DFT results

- C<sub>13</sub>H<sub>11</sub>NO<sub>3</sub>S (P-1, triclinic): r2SCAN+rVV10 energy separation between the two highest valence bands 0.01 eV